Computed values

[r²SCAN+U] NiAu2InO6 (C2/c): electron effective mass = 6.20 electron masses
[r²SCAN+rVV10] As₂Cs₂S₆Sn (P-3m1): electron effective mass = 0.25 electron masses
[r²SCAN+U] NASICON-type MnO₂₄P₆Ti₄: electron effective mass = 36.00 electron masses
[r²SCAN+rVV10] C₂₀H₂₂N₄O₆S₂ (P-1): electron effective mass = 16.00 electron masses
[r²SCAN+U+rVV10] Br₂Cl₆K₂Mn₃ (R-3m): electron effective mass = 2.70 electron masses
[DFT (r2SCAN)] BaC₄O₁₂Zn₃ (R32): electron effective mass = 1.00 electron masses
[r²SCAN+rVV10] I₄In₂KTl (P2/m): electron effective mass = 0.33 electron masses
[r²SCAN+rVV10] Bi₂ScSr₂ (Ibam): electron effective mass = 0.36 electron masses